According to r²SCAN, SiO$_{2}$ in P3$_{1}$21 (α-quartz phase, strained along the (10$\bar{1}$0) normal, zero transverse strain) has a distance between the Si-O neighbours that the load stretches most (at 12% tensile strain) of 1.641 Å, a distance between the Si-O neighbours that the load stretches most (at 15% tensile strain) of 1.656 Å, a distance between the Si-O neighbours that the load stretches most (at 18% tensile strain) of 1.674 Å, a distance between the Si-O neighbours that the load stretches most (at 21% tensile strain) of 1.693 Å, a distance between the Si-O neighbours that the load stretches most (at 21.8% tensile strain) of 1.698 Å and a distance between the Si-O neighbours that the load stretches most (at 22.5% tensile strain) of 1.703 Å.